Computed values

Formula; Space group; Method; Result
TaNb2Se6H3; Cm; HSE06+D3; "frequency of the highest optical mode at Γ in the computed cell 1348 cm^-1; mixing enthalpy with respect to R3m TaSe₂H and R3m NbSe₂H -0.976 meV atom⁻¹"
FeGe2; Fmmm; PET-OMat-S (machine-learned potential); frequency of the highest optical mode at Γ in the computed cell 286.8 cm^-1
Al₂AgLiTeSe₃; Cm; DFT-HSE06; "frequency of the highest optical mode at Γ in the computed cell 401.1 cm^-1; mixing enthalpy with respect to I-42m LiAgAl₂Se₄ and I-42m LiAgAl₂Te₄ 9.644 meV atom⁻¹"
NiSrSi; P4/nmm; MACE-MPA-0 (machine-learned potential); frequency of the highest optical mode at Γ in the computed cell 296.0 cm^-1
Ca₃SeO₆; R-3; DFT-HSE06; frequency of the highest optical mode at Γ in the computed cell 760.6 cm^-1
Ag₄La; I4/mmm; PET-OMat-S (machine-learned potential); frequency of the highest optical mode at Γ in the computed cell 183.9 cm^-1
ordered PbS₀.₇₅Te₀.₂₅; Cmmm; DFT (LDA); frequency of the highest optical mode at Γ in the computed cell 205.5 cm^-1
CuAl₂Co; P4/mmm; PET-OMat-S (machine-learned potential); frequency of the highest optical mode at Γ in the computed cell 354.6 cm^-1
cubic antiperovskite Sr₃GeO; -; SG4; frequency of the highest optical mode at Γ in the computed cell 356.1 cm^-1
Pb₃SrO₄; Pm; rVV10; frequency of the highest optical mode at Γ in the computed cell 348.0 cm^-1
SnPbIn₂K₂; P4mm; MACE-MPA-0 (machine-learned potential); frequency of the highest optical mode at Γ in the computed cell 114.5 cm^-1
AgBaSO; Pmmm; MACE-MPA-0 (machine-learned potential); frequency of the highest optical mode at Γ in the computed cell 372.0 cm^-1
CdBeSe₂; C2; DFT-PBEsol; frequency of the highest optical mode at Γ in the computed cell 490.4 cm^-1
Na2CdPbO4; I-42m; MACE-MPA-0 (machine-learned potential); frequency of the highest optical mode at Γ in the computed cell 525.6 cm^-1
CaN₆; Fddd; DFT-HSE06; frequency of the highest optical mode at Γ in the computed cell 2230 cm^-1
RbAuSe; Cmcm; DFT-r2SCAN; frequency of the highest optical mode at Γ in the computed cell 229.6 cm^-1